First-principles data

crystal	space group	functional	remark	result
Tl2HfTe3	P21/m	DFT-r2SCAN	-	crystallographic density Dx 7.85 g/cm3; energy above the lowest-energy combination of other phases -5 meV atom⁻¹; atomisation energy per atom 3.58 eV atom⁻¹
V4BC2	Cmcm	phonons alone in r²SCAN, at 300 K	-	electron mean free path λ at 300 K (r2SCAN) 3.3 nm
Ti3NbC4	R-3m	DFT-r2SCAN	-	enthalpy of formation -0.91 eV atom⁻¹
PdBi	P63/mmc	DFT-r2SCAN	-	intraband plasma energy at the r2SCAN level 7.05 eV; r2SCAN resistivity of a square wire of width 8 nm at 300 K 23.4 μΩ·cm; r2SCAN electron-phonon resistivity at 77 K in the Ziman approximation 2.48 μΩ·cm; r2SCAN Drude scattering time τ at 300 K 8.8 fs; r2SCAN phonon-limited TCR at 300 K 0.341 % per K; electrical resistivity anisotropy ratio (max/min) 1.28
Gd3Al5O12 garnet	-	r²SCAN with the gap of HSE06, with independent particles	-	extinction coefficient k of the film at 193 nm 0.07; film n at 193 nm 2.22
Yb3Sn5(110)	Cmcm	DFT-r2SCAN	-	surface energy 0.74 J m⁻²
Ho5CuS4	I4/m	DFT-HSE06	4f levels left out	computed band gap 0.00 eV
TiTaC2(10-14)	R-3m	DFT-r2SCAN	-	surface energy 1.70 J m⁻²